According to r2SCAN+rVV10//rev-vdW-DF2, O2 adsorbed on Al/Cu-terminated η2-CuAl(001) (axes b < c < a) (remark: the same calculation in rev-vdW-DF2 missed its lab check on binding energies; some starts fell apart, so it may be short-lived) has a harmonic Gibbs free energy of adsorption at 10 Pa and 200 °C of -2.11 eV, a harmonic Gibbs free energy of adsorption at 10 Pa and 300 °C of -1.87 eV and a harmonic Gibbs free energy of adsorption at 10 Pa and 400 °C of -1.63 eV.